Computed values

crystal; symmetry; theory; result
Mn6Mg4KO15; Im-3m, cubic; r²SCAN+U; "free-carrier plasma energy without interband screening 2.42 eV; lowest plasmon excitation energy 1.35 eV; transparency window width above the plasmon energy 0.00 eV; solar absorptance at zero transmittance 75 %; visible light transmittance of a 10 nm film 90 %; average interband contribution to Im(ε) in the 800–2500 nm range 3.4"
RhCu2Se4; P2/m, monoclinic; DFT (r2SCAN); "free-carrier plasma energy without interband screening 2.79 eV; minimum unscreened ħω_p over polarizations 2.39 eV; lowest plasmon excitation energy 19.51 eV; solar absorptance at zero transmittance 57 %; visible light transmittance of a 10 nm film 30 %; hyperbolic bandwidth 0.00 eV"
Ba3Pd2P2; Immm; r²SCAN+rVV10; "free-carrier plasma energy without interband screening 1.96 eV; minimum unscreened ħω_p over polarizations 0.69 eV; lowest plasmon excitation energy 9.69 eV; solar absorptance at zero transmittance 61 %; visible light transmittance of a 10 nm film 35 %; hyperbolic bandwidth 0.33 eV"
TiAg3S4; I-42m, tetragonal; DFT (r2SCAN); "free-carrier plasma energy without interband screening 1.61 eV; minimum unscreened ħω_p over polarizations 1.07 eV; lowest plasmon excitation energy 15.39 eV; solar absorptance at zero transmittance 72 %; visible light transmittance of a 10 nm film 63 %; hyperbolic bandwidth 0.00 eV"
MnMo5; Cmmm, orthorhombic; DFT (r2SCAN); "free-carrier plasma energy without interband screening 5.76 eV; minimum unscreened ħω_p over polarizations 4.90 eV; lowest plasmon excitation energy 10.89 eV; LSPR quality factor −ε′/ε″ (λ = 633 nm) 0.19; solar absorptance at zero transmittance 33 %; visible light transmittance of a 10 nm film 15 %"
Ga2Pd4MgSc; R-3m, rhombohedral; DFT (r2SCAN); "free-carrier plasma energy without interband screening 5.40 eV; minimum unscreened ħω_p over polarizations 4.74 eV; lowest plasmon excitation energy 13.11 eV; LSPR quality factor −ε′/ε″ (λ = 633 nm) 0.05; solar absorptance at zero transmittance 37 %; visible light transmittance of a 10 nm film 36 %"
Sc2TaRu3; P4/mmm; DFT (r2SCAN); "free-carrier plasma energy without interband screening 5.00 eV; minimum unscreened ħω_p over polarizations 4.36 eV; lowest plasmon excitation energy 11.76 eV; solar absorptance at zero transmittance 46 %; visible light transmittance of a 10 nm film 21 %; hyperbolic bandwidth 0.00 eV"
ZnIrRu; I4mm, tetragonal; DFT (r2SCAN); "free-carrier plasma energy without interband screening 5.03 eV; minimum unscreened ħω_p over polarizations 4.17 eV; lowest plasmon excitation energy 14.56 eV; solar absorptance at zero transmittance 36 %; visible light transmittance of a 10 nm film 14 %; hyperbolic bandwidth 0.00 eV"
BiPt2Te; P-3m1, trigonal; r²SCAN+rVV10; "free-carrier plasma energy without interband screening 4.19 eV; minimum unscreened ħω_p over polarizations 3.02 eV; lowest plasmon excitation energy 15.66 eV; LSPR quality factor −ε′/ε″ (λ = 633 nm) 0.27; solar absorptance at zero transmittance 38 %; visible light transmittance of a 10 nm film 21 %"
Cu3Ca2Ge5; Ibam, orthorhombic; DFT (r2SCAN); "free-carrier plasma energy without interband screening 4.13 eV; minimum unscreened ħω_p over polarizations 2.64 eV; lowest plasmon excitation energy 14.76 eV; solar absorptance at zero transmittance 41 %; visible light transmittance of a 10 nm film 23 %; hyperbolic bandwidth 0.02 eV"
BaPdGa; P213; DFT (r2SCAN); "free-carrier plasma energy without interband screening 3.07 eV; lowest plasmon excitation energy 8.45 eV; solar absorptance at zero transmittance 49 %; visible light transmittance of a 10 nm film 27 %; average interband contribution to Im(ε) in the 800–2500 nm range 17"
GaCu4Sr2Si3; P-4m2, tetragonal; DFT (r2SCAN); "free-carrier plasma energy without interband screening 5.67 eV; minimum unscreened ħω_p over polarizations 5.19 eV; lowest plasmon excitation energy 14.05 eV; LSPR quality factor −ε′/ε″ (λ = 633 nm) 0.81; solar absorptance at zero transmittance 36 %; visible light transmittance of a 10 nm film 41 %"